According to r²SCAN, a Ga atom (neighbours O at 1.83, 1.84 and 1.87 Å; nearest metal Ga at 2.71 Å; 1.72 Å from the defect) with the most spin in its sphere at an O vacancy (charge +1; the missing O was bonded to 2 Ga and 1 Zn; nearest metals Ga at 1.7 Å, Ga at 1.7 Å, Zn at 2.1 Å, Zn at 3.6 Å and Zn at 3.8 Å) in a-Ga-Zn-O (cation ratio Ga:Zn = 2:1) (remark: a learned potential made the glass; this form is never the stable one in HSE06) has a s-channel spin population in the atom's projector augmented-wave sphere of 0.063 electrons, a p spin population ρp inside the atom's PAW sphere of 0.088 electrons and an atomic d spin population ρd within the PAW radius of 0.007 electrons. According to HSE06 on r2SCAN geometries, an O atom (neighbours Ga at 1.87 Å (which has 4 O), Ga at 1.88 Å (3 O), Ga at 1.91 Å (4 O); 3.26 Å from the defect) at an O vacancy holding one H (charge 0; as H on metal; the missing O was bonded to 1 Ga and 2 Zn; nearest metals Zn at 1.6 Å, Ga at 1.9 Å, Zn at 1.9 Å, Ga at 3.3 Å and Ga at 3.4 Å) in a-Ga-Zn-O (cation ratio Ga:Zn = 1:1) (remark: a learned potential made the glass; this form is never the stable one in HSE06) has a s-channel spin population in the atom's projector augmented-wave sphere of 0.014 electrons and a p spin population ρp inside the atom's PAW sphere of 0.058 electrons. At the LAK on r2SCAN geometries level, an O atom (neighbours Ga at 1.83 Å (which has 4 O), Zn at 1.96 Å (4 O), In at 2.18 Å (3 O); 3.1 Å from the defect) at an O vacancy holding one H (charge 0; as H on metal; the missing O was bonded to 2 In and 1 Zn; nearest metals In at 2.1 Å, Zn at 2.5 Å, In at 2.5 Å, Zn at 2.6 Å and Zn at 3.7 Å) in reduced-density amorphous InGaZnO4 (ρ = 4.75 g cm⁻³) (remark: a learned potential made the glass; this form is never the stable one in HSE06) shows a s-channel spin population in the atom's projector augmented-wave sphere of 0.008 electrons and a p spin population ρp inside the atom's PAW sphere of 0.063 electrons.